First-principles data

Mo(110)/CaWO4(112) interface by r²SCAN+rVV10 with HSE06 band edges → electron barrier 1.29 eV
CdO(100) on a BiO2(11-1) substrate by r²SCAN+rVV10 with HSE06 band edges → valence offset (film less substrate) 1.18 eV, conduction offset (film less substrate) -0.251 eV
Sr(0001) on Y3Ge5(010) by r²SCAN+rVV10 → work of separation 1.49 J/m², shortest distance across 3.07 Å, contact potential -1.21 eV
MgCl2(0001) on a ZnTe(110) substrate by r²SCAN+rVV10 with HSE06 band edges → valence offset (film less substrate) -3.60 eV, conduction offset (film less substrate) 1.37 eV
P63/mmc Pm(0001) on P63mc BeO(11-20) by r²SCAN+rVV10 with HSE06 band edges (remark: this method failed a lab check: a barrier's change between two metals on one substrate; 4f levels left out) → electron barrier 4.20 eV, hole barrier 5.39 eV
KF(100) on Bi2GeO5(100) by r²SCAN+rVV10 → work of separation 0.663 J/m², shortest distance across 2.45 Å, interface dipole -2.75 eV
MgF2(101) on a cubic CdSe(110) substrate, fit 2 by r²SCAN+rVV10 with HSE06 band edges → valence offset (film less substrate) -4.44 eV, conduction offset (film less substrate) 3.80 eV
F-43m BAs(110) on Ia-3 Sc2O3(100), fit 2 by r²SCAN+rVV10 → work of separation 1.23 J/m², shortest distance across 1.41 Å, interface dipole 1.03 eV
GaN channel with an a-BLaO3 dielectric by r²SCAN with hybrid band edges (remark: a learned potential made the glass; this method failed a lab check: barrier for electrons) → electron barrier 2.41 eV
Er/In2AsP(001) metal-semiconductor junction by r²SCAN with HSE06 band edges (remark: this method failed a lab check: a barrier's change between two contacts on one III–V crystal; this method failed a lab check: a barrier's change between two nitrides or other such compounds on Si or Ge; 4f levels left out) → electron barrier -0.509 eV, hole barrier 1.26 eV
YPO4(110) on a ZnO(11-20) substrate by r²SCAN+rVV10 with HSE06 band edges → valence offset (film less substrate) -1.53 eV, conduction offset (film less substrate) 3.82 eV
BaCl2(100) on a Si(111) substrate by r²SCAN+rVV10 with HSE06 band edges → valence offset (film less substrate) -4.00 eV, conduction offset (film less substrate) 1.14 eV
Nd2PtSi3 in P6222, partner: Mg(0001) by r²SCAN+rVV10 → work of adhesion to Mg(0001) by r2SCAN+rVV10 2.14 J/m²
Fm-3m Pd(100) on P63mc GaN(10-10) by r²SCAN+rVV10 with HSE06 band edges (remark: this method failed a lab check: a barrier's change between two metals on one substrate) → electron barrier 1.72 eV, hole barrier 1.48 eV; vs expt.: Pd on GaN: Schottky barrier for electrons = 0.91 eV (n-type, chemically cleaned, air-exposed, I-V), Schottky barrier for holes = 1.5 eV (p-type, chemically cleaned, air-exposed, SXPS)
SrF2(110) on K2SO4(100), fit 2 by r²SCAN+rVV10 → work of separation 0.546 J/m², shortest distance across 2.42 Å, interface dipole 0.724 eV
P-3m1 MgBr2(0001) on R3m InGaZnO4(11-20) by r²SCAN+rVV10 → work of separation 0.263 J/m², shortest distance across 3.07 Å, interface dipole -0.253 eV